Simulation summary

At the PET-OMat-S (machine-learned potential) level, Rh8Co (#139) shows a lowest Γ-point phonon frequency excluding acoustic modes (imaginary reported as negative) of 131.7 cm^-1.
At the SevenNet-0 (machine-learned potential) level, WSn2 (#70) shows a lowest Γ-point phonon frequency excluding acoustic modes (imaginary reported as negative) of 29.82 cm^-1.